First-principles data

| Crystal | Symmetry | Method | Near-Fermi-level density of states (DOS, window half-width ≈ 0.4 eV) [states/eV per atom] |
|---|---|---|---|
| AgPd5Ca6 | No. 65 | HSE06 | 0.280 |